First-principles data

A Cl atom (in BCl2; bonded to B) of reacted BCl3 (split into BCl2 (on O and Zn) and Cl (on Zn)) on ZnO(10-10) (wurtzite, clean surface) (coverage = 0.75/nm2) was studied in r2SCAN on r2SCAN+rVV10 geometries (remark: other products may be lower), where its ground-state QTAIM charge of Cl equals -0.69 e, its Bader charge of Cl with the core hole (hole charge included) equals 0.04 e and its adsorbate's uptake of Bader electrons in response to core ionisation (overstates the charge transfer) equals 0.20.
Within r2SCAN on r2SCAN+rVV10 geometries, a Cl atom (bonded to Mo) of intact adsorbed MoCl5 on a-Al2O3 functionalized with OH at 7.2 groups/nm² (coverage = 0.90/nm2) (remark: one small patch, and a learned potential made the glass; the surface is metastable, as it has a lower form; less sure, as electrons probably drifted into a level that the hole pulls down) is found to have a Bader charge of Cl with the core hole (hole charge included) of 0.13 e and an adsorbate's uptake of Bader electrons in response to core ionisation (overstates the charge transfer) of 0.28.
A Cl atom (in Cl4Ta; bonded to Ta, and to Ti of the surface; one of 4 alike) of the adsorbed product of the step TaCl5 → TaCl4* + Cl* on clean TiN(100) slab (coverage = 0.86/nm2) was studied in r2SCAN on r2SCAN+rVV10 geometries (remark: the product may have lower forms), where its ground-state QTAIM charge of Cl equals -0.65 e, its Bader charge of Cl with the core hole (hole charge included) equals -0.06 e, its adsorbate's uptake of Bader electrons in response to core ionisation (overstates the charge transfer) equals 0.74 and its CLS_max − CLS_min for Cl 2p3/2 over like atoms (initial state) equals 0.10 eV.
Within r2SCAN on r2SCAN+rVV10 geometries, a Cl atom (bonded to Nb; Cl-Nb 2.33 Å) of intact adsorbed NbCl5 on surface-hydroxylated m-HfO2(-111) (2.3 OH_t and 2.3 OH_br per nm²) (coverage = 0.76/nm2) (remark: a bond of the surface opens) is found to have a ground-state QTAIM charge of Cl of -0.52 e, a Bader charge of Cl with the core hole (hole charge included) of 0.09 e and an adsorbate's uptake of Bader electrons in response to core ionisation (overstates the charge transfer) of 0.27.
A Cl atom (bonded to Si) of intact adsorbed Si(nPr)Cl3 on bare W(110) (coverage 0.88 per nm²) was studied in r2SCAN on r2SCAN+rVV10 geometries (remark: at best metastable, as a reacted form is lower; a charge-transfer final state, so the main line may lie higher), where its Bader charge of Cl with the core hole (hole charge included) equals -0.09 e and its adsorbate's uptake of Bader electrons in response to core ionisation (overstates the charge transfer) equals 0.64.